## rhombohedral calcium disilicide in R3̄m, Oᵢ–V_Ca pair, in a hole beside the vacant site
PBEsol + defect scattering theory results
remark: not checked against measurements; probably only metastable against splitting into two defects
Tr(Δρ0)/(3c) (c → 0): 55.3 μΩ cm per at.%

## Al3Sc in Pm-3m, interstitial C next to a vacancy of Al
RPBE + defect scattering theory results
remark: not checked against measurements
specific residual resistivity (dilute limit): 17.8 μΩ cm per at.%

## orthorhombic titanium disilicide in Cmcm, rearranged defect that replaces one Ti with B
LAK + defect scattering theory results
remark: not checked against measurements; less reliable, as a host atom has left its site
Tr(Δρ0)/(3c) (c → 0): 73.7 μΩ cm per at.%

## tetragonal pentamolybdenum trisilicide in I4/mcm, Nᵢ–V_Mo pair, vacancy on the 16k Mo site, in a hole beside the vacant site
PBEsol + defect scattering theory results
remark: not checked against measurements
Tr(Δρ0)/(3c) (c → 0): 58.6 μΩ cm per at.%

## Al3Hf in I4/mmm, added Cl atom, having taken the site of one Al, which it pushed off, D022 structure
LAK + defect scattering theory results
remark: not checked against measurements; less reliable, as a host atom has left its site
Tr(Δρ0)/(3c) (c → 0): 29.9 μΩ cm per at.%

## ZrSi2 in Cmcm, interstitial C next to a vacancy of Zr
RPBE + defect scattering theory results
remark: not checked against measurements
Tr(Δρ0)/(3c) (c → 0): 78.9 μΩ cm per at.%

## orthorhombic platinum silicide in Pnma, O at a vacancy of Pt near Pt on Si's site
r²SCAN + defect scattering theory results
remark: not checked against measurements; the crystal distorts easily, so it may depend on the cell; may depend on the cell's size
Tr(Δρ0)/(3c) (c → 0): 53.1 μΩ cm per at.%

## CoSi in P213, added P atom, having taken the site of one Si, which it pushed off
LAK + defect scattering theory results
remark: not checked against measurements; only the initial slope, as a whole at.% may add far less; may not be converged with the cell's size; less reliable, as a host atom has left its site
specific residual resistivity (dilute limit): 3880 μΩ cm per at.%

## tetragonal tantalum trialuminide in I4/mmm, Cᵢ–V_Al pair, vacancy on the 2b Al site, D022 structure
PBEsol + defect scattering theory results
remark: not checked against measurements; only the initial slope, as a whole at.% may add far less; spin-orbit coupling would change it
Tr(Δρ0)/(3c) (c → 0): 34.1 μΩ cm per at.%

## hexagonal Al₅W in P6₃22, Cᵢ–V_Al pair, vacancy on the 2d Al site
LAK + defect scattering theory results
remark: not checked against measurements; only the initial slope, as a whole at.% may add far less
Tr(Δρ0)/(3c) (c → 0): 50.2 μΩ cm per at.%

## tetragonal zirconium trialuminide in I4/mmm, Nᵢ–V_Zr pair, D023 structure
r²SCAN + defect scattering theory results
remark: not checked against measurements; another form has nearly the same energy
Tr(Δρ0)/(3c) (c → 0): 46.5 μΩ cm per at.%
dρ_0,a/dc (c → 0): 34.6 μΩ cm per at.%
specific residual resistivity along the c axis (dilute limit): 70.5 μΩ cm per at.%

## trigonal Cu₂Al₃ in P3̄m1, Oᵢ, having pushed one Cu off its site
LAK + defect scattering theory results
remark: not checked against measurements; less reliable, as a host atom has left its site; another form has nearly the same energy
Tr(Δρ0)/(3c) (c → 0): 27.1 μΩ cm per at.%

## tetragonal tungsten disilicide in I4/mmm, Bᵢ–V_W pair, in a hole beside the vacant site
RPBE + defect scattering theory results
remark: not checked against measurements; only the initial slope, as a whole at.% may add far less
Tr(Δρ0)/(3c) (c → 0): 334 μΩ cm per at.%

## monoclinic Al₈Mo₃ in C2/m, chlorine displaced off-center from the aluminum lattice site, the 4i Al site whose nearest neighbor is Al at 2.65 Å, cell with β = 101°
RPBE + defect scattering theory results
remark: not checked against measurements; only the initial slope, as a whole at.% may add far less; may not be converged with the cell's size
Tr(Δρ0)/(3c) (c → 0): 13400 μΩ cm per at.%

## tetragonal titanium trialuminide in I4/mmm, Nᵢ–V_Al pair, vacancy on the 2b Al site, D022 structure
LAK + defect scattering theory results
remark: not checked against measurements
Tr(Δρ0)/(3c) (c → 0): 16.0 μΩ cm per at.%

## tetragonal dizirconium silicide in I4/mcm, Nᵢ–V_Zr pair
LAK + defect scattering theory results
remark: not checked against measurements
Tr(Δρ0)/(3c) (c → 0): 75.3 μΩ cm per at.%